alpha-quartz SiO2, Ag interstitial, charge +2, spin 1/2, about C2 symmetry, nucleus: Ag with 6 O at 2.06 to 2.50 Å, part of the defect and with the most spin by r2SCAN on HSE06 geometries (remark: transition-metal guests' couplings missed their lab check; the orbital term is left out, and may be large) => isotropic hyperfine coupling constant of ¹⁰⁷Ag -21.8 MHz, (A∥ − A_iso)/2 for ¹⁰⁷Ag -33.4 MHz
Si-I, defect pair of a substitutional Ag atom and a H interstitial, charge +1, spin 1/2, about C1 symmetry, nucleus: Ag with 1 H at 1.77 Å and 4 Si at 2.40 to 2.77 Å, part of the defect, 2.52 Å from the atom with the most spin by DD-PBE0 on HSE06 geometries (remark: transition-metal guests' couplings missed their lab check) => isotropic hyperfine coupling constant of ¹⁰⁷Ag 10.2 MHz, (A∥ − A_iso)/2 for ¹⁰⁷Ag -15.1 MHz